First-principles data

1. Li₂NaRh₃Sn₃Zr₃ (space group No. 44): LAK (remark: doubtful: it includes the strain energy of another functional's geometry) energy of mixing from LiZrRhSn and NaZrRhSn in the F-43m structure 4.718 meV/atom